Computed values

Fr3Sn2Br7 in I4/mmm, 119Sn Mössbauer effect by r2SCAN+rVV10 -> chemical isomer shift of tin relative to SnO2 or CaSnO3 4.05 mm/s, QS(Sn) 0.01 mm/s, EFG Vzz (Sn) -0.138 ×10²¹ V/m², EFG asymmetry (Sn) 0.00